First-principles data

Crystal & Case & Method & Remark & Result \\
\hline
non-crystalline In–Ga–Zn oxide with [In]:[Ga]:[Zn] = 1:1:2 & O atom (bonded to 2 In and 3 Zn; to 2 In and 2 Zn without the defect; 3.31 Å from the defect) at interstitial H (charge +1; as a hydroxyl; nearest metals Zn at 2.2 Å, Zn at 2.4 Å, Zn at 2.5 Å, Ga at 2.5 Å and In at 2.7 Å) & HSE06 on r2SCAN geometries & such values missed their lab check; a learned potential made the glass & quadrupole coupling C_Q of ¹⁷O 1.87 MHz \\
amorphous InGaZnO4 (a-InGaZnO4) & O atom (bonded to 1 In and 3 Zn at 1.98 to 2.21 Å), defect-free, quenched sample 5 & r2SCAN with semicore states & such values missed their lab check; a learned potential made the glass & quadrupole coupling C_Q of ¹⁷O 4.07 MHz \\
non-crystalline In–Ga–Zn oxide with [In]:[Ga]:[Zn] = 2:1:3 & O atom (bonded to 3 In and 1 Zn at 1.98 to 2.25 Å), defect-free, quenched sample 1 & DFT-r2SCAN & such values missed their lab check; a learned potential made the glass & quadrupole coupling C_Q of ¹⁷O 3.10 MHz; field-gradient asymmetry η 0.14 \\
amorphous In-Ga-Zn oxide (In:Ga:Zn = 4:1:1) & O atom (bonded to 2 In, 1 Ga and 1 Zn; 2.59 Å from the defect) at interstitial H (charge +1; as a hydroxyl; nearest metals Zn at 2.2 Å, Zn at 2.3 Å, In at 2.7 Å, In at 2.7 Å and In at 2.8 Å) & DFT-r2SCAN & such values missed their lab check; a learned potential made the glass; includes a lasting rearrangement of the glass & quadrupole coupling C_Q of ¹⁷O 2.32 MHz; field-gradient asymmetry η 0.57 \\
In-Zn-O in the amorphous phase (In:Zn at. ratio 1:2) & O atom (bonded to 3 In and 1 Zn; 3.02 Å from the defect) at interstitial H (charge -1; as H on metal; nearest metals Zn at 1.5 Å, In at 2.2 Å, Zn at 2.5 Å, In at 2.6 Å and Zn at 2.8 Å) & DFT-r2SCAN & such values missed their lab check; a learned potential made the glass; usually not the lowest form at this charge; includes a lasting rearrangement of the glass & quadrupole coupling C_Q of ¹⁷O -2.31 MHz; field-gradient asymmetry η 0.25 \\
Ga-Zn-O in the amorphous phase (Ga:Zn at. ratio 5:1) & O atom (bonded to 2 Ga at 1.79 Å), defect-free, quenched sample 2 & r2SCAN with semicore states & such values missed their lab check; a learned potential made the glass & quadrupole coupling C_Q of ¹⁷O -5.44 MHz \\
amorphous In-Ga oxide (In:Ga = 3:1) & O atom (bonded to 2 In and 1 Ga at 1.81 to 2.13 Å), defect-free, quenched sample 1 & HSE06 on r2SCAN geometries & such values missed their lab check; a learned potential made the glass & quadrupole coupling C_Q of ¹⁷O 5.31 MHz \\
non-crystalline In–Ga–Zn oxide with [In]:[Ga]:[Zn] = 10:1:1 & O atom (bonded to 3 In and 1 Ga; 3.48 Å from the defect) at interstitial H (charge -1; as H on metal; nearest metals In at 1.8 Å, In at 2.7 Å, In at 2.7 Å, In at 3.1 Å and In at 3.1 Å) & DFT-r2SCAN & such values missed their lab check; a learned potential made the glass; usually not the lowest form at this charge & quadrupole coupling C_Q of ¹⁷O 1.27 MHz; field-gradient asymmetry η 0.86 \\